W(CH3O)F5 + CH3OH → W(CH3O)2F4 + HF TS (protolysis, gas phase), reaction path with 2S+1 = 1 / ωB97X-D3(BJ) / bond-breaking W···F distance: 2.39 Å / Mayer bond order of the breaking W–F bond: 0.32 / bond-breaking H···O distance: 1.32 Å / Mayer bond order of the breaking H–O bond: 0.31 / r_W–O (forming bond): 2.04 Å / Mayer bond order (MBO) of the W–O bond being formed: 0.76
ligand-exchange pathway from WOF4 + SiCl(CH3)3 to WOClF3 + SiF(CH3)3 in the gas phase / ωB97X-D3(BJ) / length of the reacting W–F bond in the first reactant: 1.85 Å / MBO(W–F) for the reacting bond in the first reactant: 1.02 / q(W) (Hirshfeld, reactant 1): 1.01 e / bond distance d(Si–Cl) (reactant 2, reacting bond): 2.08 Å / Mayer bond order of the reacting Si-Cl bond in the second reactant: 1.09 / Si Hirshfeld charge (reactant 2): 0.39 e
ligand-transfer intermediate in the gas-phase reaction WO(CH3)3F + Al(CH3)3 → WO(CH3)4 + Al(CH3)2F, spin singlet, original and newly formed bonds coexisting / ωB97X-V / r_W–F (bond cleaved in the reaction): 2.21 Å / Mayer bond order for the tungsten–fluorine bond that undergoes cleavage in the reaction: 0.32 / r_Al–C (bond cleaved in the reaction): 2.12 Å / Mayer bond order for the aluminum–carbon bond that undergoes cleavage in the reaction: 0.59 / W–C distance (bond formed in the reaction): 2.47 Å / bond order (Mayer) of the W–C bond formed on going from reactants to products: 0.56
vapor-phase protolysis WOF4 + HN(CH3)2 -> WO(N(CH3)2)F3 + HF / ωB97X-D3(BJ) / length of the reacting W–F bond in the first reactant: 1.85 Å / MBO(W–F) for the reacting bond in the first reactant: 1.02 / q(W) (Hirshfeld, reactant 1): 1.01 e / bond distance d(H–N) (reactant 2, reacting bond): 1.01 Å / Mayer bond order of the reacting H-N bond in the second reactant: 0.98